{"formula": "BiNbO4 (010)", "sg": "C2/c", "xc": "r²SCAN", "surface energy σ [J/m²]": 0.49}